- bare rutile TiO2(110), ordered monolayer of the amine C6H7N (R-NH2 → RNH2*, R = phenyl): r2SCAN+rVV10 on rev-vdW-DF2 geometries (remark: not checked against measurements; sensitive to the slab's thickness; a small difference, which magnifies errors; at one density or more, not every molecule is bonded to the surface) reaction energy per added molecule (on going from 3.49 to 5.23 per nm², negative if favourable) -0.5 eV
- alpha-cristobalite SiO$_2$ (101) surface carrying 4.9 × 10¹⁴ single silanols/cm², band of the C-H stretch of CH bonded to two C and Ru (5 modes per cell) at the reacting site before the step O-Ru(C5H5)* + HCOOH → O-Ru(O2CH)* + CpH (earlier: RuCp2 binds at O-H and loses Cp as CpH), 1.6 nm² cell: r2SCAN+rVV10 (remark: not checked against measurements) infrared intensity (per cell, field normal to the surface) 2.8 km/mol
- the gas-phase dissociative electron attachment e⁻ + MoCp(NH2)2 → Mo(NH2)2 + Cp⁻: CCSD(T)//ωB97X-D3(BJ) (remark: not checked against measurements; a ground state's spin is unsure) thermochemical threshold energy at 0 K 1.69 eV
- amorphous In-Ga-Zn oxide (In:Ga:Zn = 3:2:1), O atom (neighbours Ga at 1.88 Å (which has 6 O), In at 2.19 Å (6 O), In at 2.20 Å (6 O)), defect-free, quenched sample 5, 1 eV broadening, energy scale calibrated to ZnO's measured peak: r2SCAN with half a core hole (remark: not checked against measurements; a learned potential made the glass) peak cross-section of the O K-edge absorption (1st of 3 peaks) 0.95 Mb, peak cross-section of the O K-edge absorption (2nd of 3 peaks) 1.08 Mb, peak cross-section of the O K-edge absorption (3rd of 3 peaks) 0.72 Mb
- Si dangling bond (backed by three C) with P in place of the Si near the interface of nitrided SiO2 on the polar faces of 4H-SiC, 0.7 Å into the 4H-SiC from interface 1, the Si face, (0001), of 4H-SiC against nitrided SiO2: HSE06 (remark: one site in one model; shallow levels aren't counted) stable charge with the Fermi level at the VBM of 4H-SiC 1 e, stable charge with the Fermi level at the CBM of 4H-SiC 0.00 e
- slab of Ge(110) whose top-layer atoms are each capped with one H, etch step (*Ge)(*GeH)2Ge• + PF5(g) → (*Ge)(*GeH)2GeF + PF4(g) (the dangling bond taking F from PF5), 1.36 nm² cell: r2SCAN+rVV10 change in the cell's outward dipole (at the transition state, from the surface before the step) -0.47 e Å, Hirshfeld charge of the reacting Ge atom (at the transition state) 0.12 e, Hirshfeld charge of the reacting P atom (at the transition state) 0.48 e, Hirshfeld charge of the reacting F atom (at the transition state) -0.15 e, change in the cell's outward dipole (after the step, with any gaseous product gone, from the surface before the step) -0.14 e Å
- Nb$_4$N$_3$ (I4/mmm, no. 139), vacancy-mediated migration of Sn, on Nb's site, paired with a vacancy of Nb: RPBE on r2SCAN geometries (remark: not checked against measurements; the host rearranges differently round the pair and the lone vacancy) solute-vacancy binding energy (positive if they attract) 0.65 eV
- monoclinic HfO2 (P21/c), Cr on Hf's site, charge -1, 3 unpaired electrons: r2SCAN displacement of Cr from the lattice site 0.25 Å
- NiGe (Pnma), MnP-type structure, axes b < a < c, in tension along [001], other stresses relaxed: r2SCAN distance between the Ni-Ni neighbours that the load stretches most (at 7.5% tensile strain) 3.075 Å, distance between the Ni-Ni neighbours that the load stretches most (at 8.1% tensile strain) 3.102 Å, distance between the Ni-Ni neighbours that the load stretches most (at 8.5% tensile strain) 3.119 Å, distance between the Ni-Ni neighbours that the load stretches most (at 8.8% tensile strain) 3.139 Å, distance between the Ni-Ni neighbours that the load stretches most (at 9.1% tensile strain) 3.187 Å, distance between the Ni-Ni neighbours that the load stretches most (at 9.4% tensile strain) 3.557 Å
- Hf(CH3)2Cp adsorbed on Hf/N-terminated HfN(100): rev-vdW-DF2 (remark: this method missed its lab check) formation energy (against Hf(s), CH4(g) and H2(g)) 4.10 eV
- bare tungsten (110) substrate, band of the symmetric W-O stretch of O bonded to C and two W (mixed with the Mo-C stretch of C bonded to Mo and O; 2 modes per cell) at the reacting site after the step Mo(CO)6 → Mo(CO)5* + CO*, 1.1 nm² cell: rev-vdW-DF2 (remark: not checked against measurements; the product may have lower forms) infrared intensity (per cell, field normal to the surface) 1.5 km/mol
- interstitial O defect in the near-interface region of an amorphous SiO$_2$/monolayer MoS$_2$ stack, 0.2 Å into the monolayer MoS2 from interface 1, bonded to 1 S at charge 0, bonded to 1 S at charge -2: HSE06+D3(BJ) (remark: one site in one model; a charge may be bound only by the small cell; this method missed its lab check) isotropic Mo-95 hyperfine coupling of the atom with the most spin (charge state -1) 8.5 MHz